Task: estimate the r2SCAN result for NaYbAlH2F4 (space group P321, No. 150).
Answer: ρ 4.35 g/cc, ΔE vs. competing phases 45 meV atom⁻¹ and E_coh per atom 4.27 eV/atom

Q: What does r2SCAN give for CeY5TaN8 (space group Immm, No. 71)?
A: The ρ is 6.47 g/cc and the E_coh per atom is 6.46 eV/atom.

Task: estimate the r2SCAN+rVV10 result for GdSb8(BF3)2(BF4)5F38 (space group Cm).
Answer: ρ 3.70 g/cc, ΔE vs. competing phases 49 meV atom⁻¹ and E_coh per atom 4.30 eV/atom

Task: estimate the r2SCAN result for AlTi7N8 (space group Fm-3m, No. 225).
Answer: ρ 5.26 g/cc, ΔE vs. competing phases 72 meV atom⁻¹, E_coh per atom 6.50 eV/atom and electronic density of states at the Fermi level N(E_F) 0.42 per eV per atom

Q: What does r2SCAN+rVV10 give for PbBi22TcAs8Se24 (space group P1, No. 1)?
A: The ρ is 7.42 g/cc, the ΔE vs. competing phases is 90 meV atom⁻¹, the E_coh per atom is 3.03 eV/atom and the electronic density of states at the Fermi level N(E_F) is 0.00 per eV per atom.

Task: estimate the r2SCAN result for Ta7Nb12N20 (space group P-6m2, No. 187).
Answer: ρ 10.53 g/cc, ΔE vs. competing phases 67 meV atom⁻¹ and electronic density of states at the Fermi level N(E_F) 0.14 per eV per atom

Task: estimate the r2SCAN result for NaBa2IrO6 (space group Fm-3m).
Answer: ρ 6.86 g/cc, ΔE vs. competing phases -59 meV atom⁻¹, E_coh per atom 4.91 eV/atom and electronic density of states at the Fermi level N(E_F) 0.59 per eV per atom

Q: What does r2SCAN give for Rb4NaLi3O4 (space group P-42m, No. 111)?
A: The ρ is 3.86 g/cc, the ΔE vs. competing phases is 51 meV atom⁻¹ and the E_coh per atom is 3.07 eV/atom.

Task: estimate the r2SCAN result for Ba3Lu3IrO9 (space group R3, No. 146).
Answer: ρ 8.63 g/cc and E_coh per atom 6.27 eV/atom

Task: estimate the r2SCAN result for ScTi3Sn7SbO16 (space group P2/m).
Answer: ρ 5.29 g/cc and E_coh per atom 5.39 eV/atom

Q: What does r2SCAN give for tellurium(VI) oxide (TeO3) (space group P63/mmc, No. 194)?
A: The ρ is 4.95 g/cc, the ΔE vs. competing phases is 36 meV atom⁻¹ and the E_coh per atom is 3.60 eV/atom.
As measured, TeO3 (amorphous, α) has a density of 5.075 g/cm³ (289 K).

Q: What does r2SCAN give for GaAl(BO3)2 (space group P2/c, No. 13)?
A: The ρ is 4.31 g/cc, the ΔE vs. competing phases is 5 meV atom⁻¹ and the E_coh per atom is 6.20 eV/atom.